Ta2NbIr (Fm-3m, cubic), neutral iridium-on-niobium antisite, periodic cell with 32 atoms by r2SCAN -> average outward relaxation of the first-neighbor shell around the defect -0.002 Å, largest host-atom relaxation distance 0.016 Å